Calculations on the (2 1 0) surface of rock-salt NaBr (NaBr termination above NaBr) with r²SCAN+rVV10 yield a direction-averaged surface stress (tensile positive) of 0.2 N/m.
Calculations on the (0001) surface of La2O2Se [P-3m1] (ending in O over La) with r²SCAN yield a direction-averaged surface stress (tensile positive) of 3.4 N/m.
With r²SCAN, we obtain for the (0 0 1) surface of orthorhombic gadolinium scandium sulfide (GdScS3) [No. 62] (2 S termination above S) a direction-averaged surface stress (tensile positive) of 1.0 N/m.
Calculations on the (1 1 0) surface of monoclinic europium aluminum arsenide (Eu3Al2As4) [No. 15] (Eu termination above As) with r²SCAN+rVV10 yield a direction-averaged surface stress (tensile positive) of 0.3 N/m.